1. CaMnIrP2 (I-4m2, No. 119): DFT-r2SCAN nearest neighbours (P–P) 2.36 Å, nearest neighbours (Ir–P) 2.38 Å, nearest neighbours (Mn–P) 2.38 Å, nearest neighbours (Ca–P) 3.08 Å